Compound, Space group, System, Method, Remark, Result
Fe2PdNi, P4/mmm, on the lattice of Fe2CoNi, PBEsol, -, electron spin polarization in an energy window around EF -63.60 %
Ba2CuTeO6, I4/mmm, -, PBEsol, doubtful, electron spin polarization in an energy window around EF -60.20 %
Sc2MnS4Cl2, I4/mmm, -, LDA, "doubtful: the average over energy may be far from the value at the Fermi level itself, and can even change the other way", electron spin polarization in an energy window around EF 87.08 %
MnFeNi6, P4/mmm, -, LDA, -, electron spin polarization in an energy window around EF -11.20 %; max. atomic spin moment ms 2.939 μB
MgCu2O3, Imm2, -, PBE, doubtful, electron spin polarization in an energy window around EF -42.04 %
NiMn, P4/mmm, lattice fixed to that of PtMn, LAK, -, electron spin polarization in an energy window around EF -13.91 %
HfNb2TiO8, Cmm2, +4.5% (010) biaxial strain, PBEsol, -, electron spin polarization in an energy window around EF 62.26 %; max. atomic spin moment ms 0.763 μB; ΔE vs. the undeformed cell 66.97 meV atom⁻¹; mean in-plane stress σ∥ (positive = tensile) 17.43 GPa
BaSrTiRuO6, P4mm, -1.5% (110) biaxial strain, vdW-DF2, doubtful, electron spin polarization in an energy window around EF 10.13 %; max. atomic spin moment ms 0.279 μB